MnFe₂CoNi₂ (space group P4/mmm), (1 1 0) facet, 6.9 Å slab; SOGGA; electron work function 4.57 eV
Hf₂Al (space group I4/mcm), (1 0 0) facet, 10.1 Å slab; BLYP; electron work function 2.57 eV
iron monosilicide, slab cut parallel to the (110) plane, around 14 Å in thickness; TASK; electron work function 4.65 eV
TiIr₂In (space group P4/mmm), (1 1 0) facet, 8.4 Å slab; r²SCAN+rVV10; electron work function 4.66 eV
Zr2MoSi6 (space group C222), (001) surface, 6.7 Å film; LDA; electron work function 3.79 eV
Sc3Ag2Ga4 (space group C2/m), (001) surface, 21.8 Å film; r²SCAN; electron work function 4.15 eV
Zr₂NiAsP (space group P6₃/mmc), (112̄0) facet, 7.6 Å slab; r²SCAN+rVV10; electron work function 4.05 eV
ZrPdGe (space group Pnma), (0 0 1) facet, 11.5 Å slab; GGA-PBEsol; electron work function 3.71 eV
Fe₈Al₂Si (space group C2/m), (0 0 1) facet, 5.3 Å slab; HSE06; electron work function 3.76 eV
AuNiBi2 (space group P-3m1), (10-10) surface, 15.0 Å film; vdW-DF3-opt1; electron work function 4.33 eV
Sc₂AsSe, slab cut parallel to the (112̄0) plane, ~10 Å thick ({110} of the parent cubic lattice), outermost Sc replaced by Lu; HSE06; electron work function 2.94 eV
Pd₈SnAs₂ (space group P1̄), (1 0 0) facet, 4.5 Å slab; HSE06; electron work function 4.72 eV
Nb₂W₃Mo₄ (space group P3̄m1), (112̄0) facet, 8.9 Å slab; GGA-PBEsol; electron work function 4.65 eV
NbMnAs (space group P6̄2m), (101̄0) facet, 22.3 Å slab; HSE12s (remark: not the ground state; doubtful); electron work function 3.90 eV
Sc₅Ru₄Rh (space group P4/mmm), (1 1 0) facet, 9.0 Å slab; r²SCAN; electron work function 4.01 eV
TaCoCuAl (space group P4mm), (1 1 0) facet, 9.9 Å slab; LDA; electron work function 4.64 eV
IrCu₃ (space group R3̄m), (112̄0) facet, 3.9 Å slab; r²SCAN; electron work function 4.46 eV
CoCu₂Al, slab cut parallel to the (112̄0) plane, thickness ~8 Å, Ti replacing the outermost Al atoms; r²SCAN (remark: doubtful); electron work function 3.59 eV
Cs₅CuAs₂ (space group R3̄m), (101̄0) facet, 5.3 Å slab; r²SCAN; electron work function 1.45 eV
TiPd₄Ni₃Ge₄ (space group P4̄2m), (0 0 1) facet, 6.4 Å slab; r²SCAN; electron work function 4.65 eV
tantalum diarsenide (space group C2/m), (0 1 0) facet, 8.4 Å slab; r²SCAN (remark: doubtful); electron work function 4.70 eV
Ti2Ag (space group I4/mmm), (100) surface, 4.4 Å film; BEEF-vdW; electron work function 3.86 eV
HfTiMoPd (space group P4mm), (1 1 0) facet, 9.1 Å slab; mBEEF; electron work function 4.23 eV
ZrCuAl (space group P6̄m2), (112̄0) facet, 8.4 Å slab; WC; electron work function 3.89 eV